rSCAN predicts that the (111) surface of antifluorite Mg2Ge (Fm-3m) (3.7 Å film) has an ionization potential of 3.70 eV.